DFT results

Compound, Symmetry, Functional, Rashba spin-orbit coupling strength at the top of the valence band in r2SCAN [eV Å], Valence-band-edge valley splitting calculated with r²SCAN [meV]
TlPb2Se2F, P3m1, r²SCAN with spin-orbit coupling, 1.67, 0.000
gold(I) cyanide, P6mm, r²SCAN with spin-orbit coupling, 0.28, 0.000